Relaxed structures from a DFT study of Mo(CO)6 adsorbed on chlorinated rutile TiO2(110), with 2.6 terminal Cl and 2.6 bridging Cl per nm²

They can include metastable forms and reference structures, such as a clean host or a free molecule. Learned potentials proposed many of the starting structures, and made any amorphous part.

A slab (C6Cl6H12MoO81Ti36), relaxed in r2SCAN+rVV10 with the first 54 atoms held:
142
Lattice="10.9719 0 0 3.3121 10.4601 0 0 0 32" pbc="T T F"
H 0.694 0.504 5
H 3.074 2.247 5
H 5.455 3.991 5
H 7.835 5.734 5
H 10.216 7.477 5
H 12.597 9.221 5
H 6.2 1.511 5.433
O 2.484 1.582 5.391
O 4.865 3.325 5.391
H 8.581 3.255 5.433
H 10.962 4.998 5.433
O 7.245 5.068 5.391
H 2.371 6.741 5.433
O 9.626 6.812 5.391
H 4.751 8.485 5.433
O 12.007 8.555 5.391
H 7.132 10.228 5.433
O 3.415 10.299 5.391
O 6.676 0.872 6.001
O 9.057 2.615 6.001
O 11.438 4.358 6.001
O 2.846 6.102 6.001
O 5.227 7.845 6.001
O 7.608 9.588 6.001
Ti 0 0 7.27
Ti 5.486 0 7.27
O 9.032 0.152 7.27
O 4.321 1.591 7.27
Ti 2.381 1.743 7.27
Ti 7.867 1.743 7.27
O 11.413 1.895 7.27
O 6.701 3.335 7.27
Ti 4.761 3.487 7.27
Ti 10.247 3.487 7.27
O 2.821 3.639 7.27
O 9.082 5.078 7.27
Ti 1.656 5.23 7.27
Ti 7.142 5.23 7.27
O 5.202 5.382 7.27
O 11.463 6.821 7.27
Ti 4.037 6.973 7.27
Ti 9.523 6.973 7.27
O 7.583 7.125 7.27
O 2.871 8.565 7.27
Ti 6.417 8.717 7.27
Ti 11.903 8.717 7.27
O 9.963 8.869 7.27
O 5.252 10.308 7.27
O 6.676 0.872 8.538
O 9.057 2.615 8.538
O 11.438 4.358 8.538
O 2.846 6.102 8.538
O 5.227 7.845 8.538
O 7.608 9.588 8.538
O 2.419 1.745 9.297
O 4.764 3.456 9.295
O 7.164 5.217 9.275
O 9.552 6.973 9.292
O 11.906 8.7 9.283
O 3.339 10.457 9.267
Ti 5.908 4.307 10.447
Ti 13.105 9.569 10.373
O 8.629 0.709 10.53
Ti 1.294 0.924 10.484
O 10.999 2.453 10.533
Ti 9.073 2.62 10.549
O 7.138 2.75 10.545
O 2.418 4.203 10.54
O 9.504 4.489 10.543
O 4.801 5.946 10.523
Ti 8.363 6.118 10.471
O 11.895 6.247 10.539
O 7.182 7.688 10.529
O 3.298 7.992 10.532
O 9.567 9.437 10.547
Ti 7.613 9.59 10.528
O 5.689 9.732 10.539
Ti 6.698 0.85 10.574
O 4.766 1.009 10.572
Ti 11.464 4.345 10.594
Ti 2.86 6.095 10.554
Ti 5.237 7.831 10.646
Ti 10.682 7.787 10.63
Ti 3.6 2.619 10.731
O 2.382 1.723 11.841
O 4.802 3.5 11.837
O 7.163 5.215 11.771
O 9.527 6.959 11.821
O 11.928 8.722 11.828
O 14.28 10.452 11.764
O 11.466 4.358 12.5
O 2.86 6.093 12.498
O 5.235 7.834 12.537
O 7.617 9.571 12.505
O 6.72 0.871 12.584
O 9.066 2.587 12.567
Ti 7.158 5.224 13.539
Ti 3.334 10.45 13.528
Ti 7.893 1.756 13.693
Ti 11.9 8.727 13.661
O 11.414 1.865 13.818
O 9.078 5.067 13.822
O 5.26 5.393 13.804
Ti 3.941 6.9 13.805
O 7.571 7.082 13.811
O 2.898 8.586 13.818
Ti 6.483 8.733 13.8
O 9.995 8.856 13.842
O 5.226 10.278 13.808
O 9.072 0.143 13.871
O 4.344 1.598 13.879
O 6.75 3.34 13.852
O 2.856 3.599 13.871
Ti 10.4 3.577 13.856
O 11.464 6.846 13.86
Ti 8.692 10.401 13.89
Ti 2.373 1.722 14.041
Ti 4.784 3.507 14.03
Ti 1.699 5.228 13.956
Ti 9.537 6.953 14.01
O 11.475 4.372 15.03
O 2.864 6.109 15.023
O 7.589 9.555 14.995
Cl 6.684 0.779 15.662
Cl 9.121 2.644 15.65
Cl 5.238 7.84 15.657
O 12.134 8.65 15.931
Cl 2.24 1.596 16.249
Cl 4.885 3.676 16.24
Cl 9.379 6.927 16.239
C 12.326 8.162 16.966
O 11.371 4.576 18.037
C 11.779 5.606 18.296
O 4.519 6.265 18.388
C 3.474 6.7 18.501
Mo 12.551 7.456 18.826
C 10.658 8.157 19.226
C 13.367 9.264 19.357
O 9.612 8.547 19.452
O 13.827 10.27 19.635
C 12.676 6.826 20.8
O 12.729 6.5 21.89

A slab (C6Cl6H12MoO81Ti36), relaxed in r2SCAN+rVV10 with the first 54 atoms held:
142
Lattice="10.9719 0 0 3.3121 10.4601 0 0 0 32" pbc="T T F"
H 0.694 0.504 5
H 3.074 2.247 5
H 5.455 3.991 5
H 7.835 5.734 5
H 10.216 7.477 5
H 12.597 9.221 5
H 6.2 1.511 5.433
O 2.484 1.582 5.391
O 4.865 3.325 5.391
H 8.581 3.255 5.433
H 10.962 4.998 5.433
O 7.245 5.068 5.391
H 2.371 6.741 5.433
O 9.626 6.812 5.391
H 4.751 8.485 5.433
O 12.007 8.555 5.391
H 7.132 10.228 5.433
O 3.415 10.299 5.391
O 6.676 0.872 6.001
O 9.057 2.615 6.001
O 11.438 4.358 6.001
O 2.846 6.102 6.001
O 5.227 7.845 6.001
O 7.608 9.588 6.001
Ti 0 0 7.27
Ti 5.486 0 7.27
O 9.032 0.152 7.27
O 4.321 1.591 7.27
Ti 2.381 1.743 7.27
Ti 7.867 1.743 7.27
O 11.413 1.895 7.27
O 6.701 3.335 7.27
Ti 4.761 3.487 7.27
Ti 10.247 3.487 7.27
O 2.821 3.639 7.27
O 9.082 5.078 7.27
Ti 1.656 5.23 7.27
Ti 7.142 5.23 7.27
O 5.202 5.382 7.27
O 11.463 6.821 7.27
Ti 4.037 6.973 7.27
Ti 9.523 6.973 7.27
O 7.583 7.125 7.27
O 2.871 8.565 7.27
Ti 6.417 8.717 7.27
Ti 11.903 8.717 7.27
O 9.963 8.869 7.27
O 5.252 10.308 7.27
O 6.676 0.872 8.538
O 9.057 2.615 8.538
O 11.438 4.358 8.538
O 2.846 6.102 8.538
O 5.227 7.845 8.538
O 7.608 9.588 8.538
O 2.419 1.745 9.297
O 4.764 3.456 9.295
O 7.164 5.217 9.275
O 9.552 6.972 9.292
O 11.906 8.7 9.283
O 3.339 10.457 9.267
Ti 5.909 4.306 10.447
Ti 13.104 9.569 10.373
O 8.629 0.709 10.53
Ti 1.292 0.926 10.484
O 10.999 2.452 10.533
Ti 9.072 2.622 10.549
O 7.138 2.75 10.545
O 2.418 4.203 10.54
O 9.504 4.489 10.543
O 4.801 5.946 10.523
Ti 8.36 6.121 10.47
O 11.895 6.247 10.539
O 7.182 7.688 10.529
O 3.298 7.991 10.532
O 9.567 9.437 10.547
Ti 7.613 9.589 10.528
O 5.689 9.732 10.539
Ti 6.699 0.847 10.573
O 4.767 1.009 10.572
Ti 11.463 4.347 10.594
Ti 2.863 6.09 10.554
Ti 5.233 7.835 10.646
Ti 10.684 7.785 10.629
Ti 3.601 2.618 10.731
O 2.382 1.723 11.841
O 4.802 3.5 11.837
O 7.163 5.215 11.771
O 9.527 6.959 11.821
O 11.928 8.722 11.828
O 14.28 10.452 11.764
O 11.466 4.358 12.5
O 2.86 6.093 12.498
O 5.234 7.835 12.537
O 7.617 9.571 12.505
O 6.72 0.871 12.584
O 9.066 2.587 12.567
Ti 7.158 5.224 13.539
Ti 3.334 10.451 13.528
Ti 7.892 1.757 13.693
Ti 11.9 8.727 13.66
O 11.414 1.865 13.818
O 9.078 5.066 13.822
O 5.26 5.393 13.804
Ti 3.941 6.901 13.805
O 7.57 7.082 13.81
O 2.898 8.586 13.818
Ti 6.483 8.733 13.8
O 9.995 8.856 13.842
O 5.226 10.278 13.808
O 9.072 0.143 13.871
O 4.344 1.597 13.879
O 6.75 3.34 13.851
O 2.856 3.599 13.871
Ti 10.399 3.577 13.857
O 11.464 6.846 13.86
Ti 8.691 10.402 13.889
Ti 2.373 1.722 14.041
Ti 4.784 3.508 14.03
Ti 1.699 5.228 13.955
Ti 9.539 6.953 14.01
O 11.476 4.372 15.03
O 2.864 6.109 15.022
O 7.589 9.555 14.995
Cl 6.684 0.778 15.662
Cl 9.121 2.643 15.65
Cl 5.238 7.84 15.657
O 12.135 8.648 15.931
Cl 2.24 1.596 16.25
Cl 4.886 3.675 16.24
Cl 9.379 6.926 16.239
C 12.327 8.158 16.964
O 11.371 4.57 18.036
C 11.78 5.599 18.293
O 4.522 6.259 18.384
C 3.476 6.694 18.497
Mo 12.552 7.45 18.822
C 10.661 8.153 19.223
O 9.615 8.545 19.449
C 13.371 9.257 19.352
O 13.833 10.262 19.629
C 12.68 6.821 20.798
O 12.735 6.497 21.887

A slab (C6Cl6H12MoO81Ti36), relaxed in r2SCAN+rVV10 with the first 54 atoms held:
142
Lattice="10.9719 0 0 3.3121 10.4601 0 0 0 32" pbc="T T F"
H 0.694 0.504 5
H 3.074 2.247 5
H 5.455 3.991 5
H 7.835 5.734 5
H 10.216 7.477 5
H 12.597 9.221 5
H 6.2 1.511 5.433
O 2.484 1.582 5.391
O 4.865 3.325 5.391
H 8.581 3.255 5.433
H 10.962 4.998 5.433
O 7.245 5.068 5.391
H 2.371 6.741 5.433
O 9.626 6.812 5.391
H 4.751 8.485 5.433
O 12.007 8.555 5.391
H 7.132 10.228 5.433
O 3.415 10.299 5.391
O 6.676 0.872 6.001
O 9.057 2.615 6.001
O 11.438 4.358 6.001
O 2.846 6.102 6.001
O 5.227 7.845 6.001
O 7.608 9.588 6.001
Ti 0 0 7.27
Ti 5.486 0 7.27
O 9.032 0.152 7.27
O 4.321 1.591 7.27
Ti 2.381 1.743 7.27
Ti 7.867 1.743 7.27
O 11.413 1.895 7.27
O 6.701 3.335 7.27
Ti 4.761 3.487 7.27
Ti 10.247 3.487 7.27
O 2.821 3.639 7.27
O 9.082 5.078 7.27
Ti 1.656 5.23 7.27
Ti 7.142 5.23 7.27
O 5.202 5.382 7.27
O 11.463 6.821 7.27
Ti 4.037 6.973 7.27
Ti 9.523 6.973 7.27
O 7.583 7.125 7.27
O 2.871 8.565 7.27
Ti 6.417 8.717 7.27
Ti 11.903 8.717 7.27
O 9.963 8.869 7.27
O 5.252 10.308 7.27
O 6.676 0.872 8.538
O 9.057 2.615 8.538
O 11.438 4.358 8.538
O 2.846 6.102 8.538
O 5.227 7.845 8.538
O 7.608 9.588 8.538
O 2.419 1.745 9.297
O 4.764 3.456 9.295
O 7.164 5.217 9.275
O 9.552 6.972 9.292
O 11.906 8.7 9.282
O 3.34 10.457 9.267
Ti 5.908 4.309 10.447
Ti 13.104 9.569 10.373
O 8.629 0.709 10.529
Ti 1.295 0.922 10.484
O 11 2.452 10.533
Ti 9.074 2.617 10.549
O 7.138 2.75 10.545
O 2.418 4.203 10.54
O 9.504 4.489 10.543
O 4.801 5.946 10.523
Ti 8.365 6.115 10.471
O 11.895 6.247 10.539
O 7.183 7.687 10.529
O 3.298 7.992 10.532
O 9.567 9.437 10.547
Ti 7.614 9.587 10.527
O 5.689 9.731 10.539
Ti 6.696 0.853 10.574
O 4.767 1.009 10.572
Ti 11.465 4.344 10.594
Ti 2.858 6.096 10.554
Ti 5.238 7.83 10.646
Ti 10.681 7.788 10.63
Ti 3.6 2.62 10.731
O 2.383 1.722 11.841
O 4.802 3.5 11.837
O 7.163 5.215 11.771
O 9.528 6.959 11.821
O 11.928 8.722 11.827
O 14.28 10.452 11.764
O 11.466 4.358 12.5
O 2.861 6.093 12.498
O 5.236 7.834 12.537
O 7.617 9.571 12.505
O 6.72 0.872 12.583
O 9.066 2.587 12.567
Ti 7.158 5.224 13.54
Ti 3.335 10.45 13.527
Ti 7.894 1.756 13.693
Ti 11.9 8.726 13.66
O 11.414 1.865 13.818
O 9.078 5.067 13.824
O 5.261 5.393 13.805
Ti 3.943 6.899 13.804
O 7.571 7.082 13.812
O 2.899 8.585 13.816
Ti 6.483 8.734 13.8
O 9.995 8.856 13.841
O 5.226 10.278 13.807
O 9.073 0.143 13.87
O 4.344 1.597 13.878
O 6.751 3.34 13.851
O 2.857 3.599 13.871
Ti 10.4 3.577 13.857
O 11.464 6.846 13.86
Ti 8.693 10.401 13.889
Ti 2.373 1.722 14.041
Ti 4.785 3.505 14.029
Ti 1.7 5.227 13.956
Ti 9.538 6.953 14.012
O 11.476 4.372 15.031
O 2.865 6.109 15.023
O 7.589 9.555 14.995
Cl 6.684 0.777 15.661
Cl 9.121 2.643 15.65
Cl 5.237 7.842 15.658
O 12.139 8.649 15.927
Cl 2.24 1.594 16.249
Cl 4.887 3.669 16.239
Cl 9.382 6.933 16.241
C 12.345 8.158 16.957
O 11.345 4.594 18.046
C 11.771 5.617 18.301
O 4.527 6.206 18.359
C 3.49 6.658 18.476
Mo 12.585 7.455 18.815
C 10.714 8.203 19.23
C 13.456 9.244 19.317
O 9.68 8.622 19.46
O 13.951 10.238 19.577
C 12.718 6.837 20.794
O 12.775 6.521 21.886

A slab (C6Cl6H12MoO81Ti36), relaxed in r2SCAN+rVV10 with the first 54 atoms held:
142
Lattice="10.9719 0 0 3.3121 10.4601 0 0 0 32" pbc="T T F"
H 0.694 0.504 5
H 3.074 2.247 5
H 5.455 3.991 5
H 7.835 5.734 5
H 10.216 7.477 5
H 12.597 9.221 5
H 6.2 1.511 5.433
O 2.484 1.582 5.391
O 4.865 3.325 5.391
H 8.581 3.255 5.433
H 10.962 4.998 5.433
O 7.245 5.068 5.391
H 2.371 6.741 5.433
O 9.626 6.812 5.391
H 4.751 8.485 5.433
O 12.007 8.555 5.391
H 7.132 10.228 5.433
O 3.415 10.299 5.391
O 6.676 0.872 6.001
O 9.057 2.615 6.001
O 11.438 4.358 6.001
O 2.846 6.102 6.001
O 5.227 7.845 6.001
O 7.608 9.588 6.001
Ti 0 0 7.27
Ti 5.486 0 7.27
O 9.032 0.152 7.27
O 4.321 1.591 7.27
Ti 2.381 1.743 7.27
Ti 7.867 1.743 7.27
O 11.413 1.895 7.27
O 6.701 3.335 7.27
Ti 4.761 3.487 7.27
Ti 10.247 3.487 7.27
O 2.821 3.639 7.27
O 9.082 5.078 7.27
Ti 1.656 5.23 7.27
Ti 7.142 5.23 7.27
O 5.202 5.382 7.27
O 11.463 6.821 7.27
Ti 4.037 6.973 7.27
Ti 9.523 6.973 7.27
O 7.583 7.125 7.27
O 2.871 8.565 7.27
Ti 6.417 8.717 7.27
Ti 11.903 8.717 7.27
O 9.963 8.869 7.27
O 5.252 10.308 7.27
O 6.676 0.872 8.538
O 9.057 2.615 8.538
O 11.438 4.358 8.538
O 2.846 6.102 8.538
O 5.227 7.845 8.538
O 7.608 9.588 8.538
O 2.419 1.745 9.297
O 4.764 3.456 9.295
O 7.164 5.217 9.275
O 9.552 6.973 9.291
O 11.906 8.7 9.281
O 3.34 10.458 9.267
Ti 5.908 4.308 10.447
Ti 13.105 9.569 10.371
O 8.629 0.709 10.53
Ti 1.293 0.925 10.484
O 10.999 2.453 10.534
Ti 9.071 2.62 10.549
O 7.138 2.751 10.545
O 2.418 4.203 10.541
O 9.504 4.489 10.542
O 4.801 5.946 10.524
Ti 8.363 6.118 10.471
O 11.895 6.247 10.539
O 7.182 7.688 10.529
O 3.298 7.991 10.532
O 9.566 9.437 10.547
Ti 7.611 9.589 10.528
O 5.689 9.732 10.538
Ti 6.697 0.848 10.572
O 4.766 1.009 10.572
Ti 11.463 4.345 10.594
Ti 2.859 6.093 10.554
Ti 5.236 7.831 10.646
Ti 10.681 7.786 10.628
Ti 3.601 2.619 10.733
O 2.383 1.722 11.843
O 4.801 3.5 11.838
O 7.163 5.217 11.771
O 9.528 6.958 11.819
O 11.928 8.724 11.824
O 3.31 10.45 11.763
O 11.466 4.359 12.502
O 2.858 6.092 12.499
O 5.235 7.836 12.539
O 7.613 9.569 12.507
O 6.717 0.872 12.583
O 9.065 2.591 12.566
Ti 7.157 5.225 13.54
Ti 3.334 10.451 13.526
Ti 7.891 1.758 13.69
Ti 11.894 8.73 13.654
O 11.415 1.864 13.819
O 9.078 5.066 13.822
O 5.258 5.393 13.8
Ti 3.937 6.902 13.802
O 7.575 7.082 13.822
O 2.893 8.588 13.826
Ti 6.481 8.733 13.806
O 9.99 8.856 13.838
O 5.225 10.275 13.814
O 9.072 0.149 13.859
O 4.343 1.598 13.879
O 6.75 3.343 13.85
O 2.855 3.599 13.876
Ti 10.401 3.576 13.855
O 11.468 6.851 13.856
Ti 8.69 10.4 13.887
Ti 2.376 1.722 14.043
Ti 4.784 3.511 14.032
Ti 1.698 5.229 13.963
Ti 9.541 6.948 14.018
O 11.472 4.372 15.035
O 2.862 6.115 15.023
O 7.588 9.556 14.997
Cl 6.678 0.785 15.66
Cl 9.12 2.639 15.65
Cl 5.241 7.818 15.66
O 12.074 8.729 15.911
Cl 4.894 3.684 16.241
Cl 9.429 6.909 16.245
Cl 2.244 1.591 16.252
C 12.31 8.494 17.019
O 2.293 5.058 18.064
C 2.117 6.135 18.383
C 3.71 8.643 18.738
O 4.796 8.982 18.694
Mo 12.703 8.095 18.937
C 10.734 7.608 19.303
C 12.264 10.046 19.408
O 8.698 0.674 19.637
O 9.653 7.357 19.559
C 13.112 7.641 20.925
O 2.365 7.389 22.012
